DFT results

O vacancy close to the Si(001)/HfSiO4 interface (depth 0.4 Å into a-HfSiO4 above interface 1, the upper Si(001) face) was studied in HSE06 (remark: one site in one model; one charge is only metastable; this method missed its lab check), where its energy of the +1/0 charge transition level above the valence-band maximum of silicon equals -0.04 eV.